Computed values

Q: What does DFT (PBEsol) give for AgCo₄MnTe₂Se₆ (R3m, rhombohedral)?
A: The heat of formation is -0.3 eV per atom.

Q: What does r2SCAN meta-GGA give for Be2SnSiSbAs3 (P1)?
A: The heat of formation is -0.2 eV per atom.

Q: What does HSE06 hybrid DFT give for AuAg4 (I4/mmm) (remark: doubtful: it includes the strain energy of another functional's geometry)?
A: The heat of formation is 0.0 eV per atom.

Task: estimate the DFT (PBEsol) result for Fr₃KBr₄ (Cmmm, orthorhombic).
Answer: heat of formation -1.8 eV per atom

Q: What does OFR2 give for Cs₂AgAuCl₂F₄ (Fmmm, orthorhombic) (remark: doubtful: it includes the strain energy of another functional's geometry)?
A: The heat of formation is -1.6 eV per atom.

Q: What does DFT (PBEsol) give for TaW3Mo4 (P2/m)?
A: The heat of formation is -0.1 eV per atom.

Task: estimate the r2SCAN+D3(BJ) result for a freestanding sheet of TaPtS₂Se₂ (Cm, monoclinic) (1 layer thick).
Answer: heat of formation -0.6 eV per atom

Q: What does HSE06 hybrid DFT give for CsRbMgCrH6 (P3m1)?
A: The heat of formation is -0.2 eV per atom.

Task: estimate the rVV10 result for a freestanding sheet of BaV₂F₁₂ (P1, triclinic) (1 layer thick).
Answer: heat of formation -3.1 eV per atom

Task: estimate the r2SCAN meta-GGA result for Au4In4SnBi3 (Pm).
Answer: heat of formation -0.1 eV per atom

Task: estimate the r2SCAN+D3(BJ) result for a sheet of HfZrTaS6 (Cm) (1 layer).
Answer: heat of formation -1.6 eV per atom

Task: estimate the rVV10 result for Hf₂TiTe₉ (P1̄, triclinic).
Answer: heat of formation -0.5 eV per atom

Q: What does vdW-DF give for Hf₃ZrPt₄Al₂Bi₂ (C2, monoclinic) (remark: doubtful: it includes the strain energy of another functional's geometry)?
A: The heat of formation is -0.8 eV per atom.

Task: estimate the rVV10 result for B2TeSeS2 (P-1).
Answer: heat of formation -0.2 eV per atom

Task: estimate the HSE06 hybrid DFT result for Cu₂B₂S₂TeSe (C2, monoclinic).
Answer: heat of formation -0.2 eV per atom

Task: estimate the DFT (PBEsol) result for LaCe₃Co₂Ni₂N₂ (Fmmm, orthorhombic).
Answer: heat of formation -0.6 eV per atom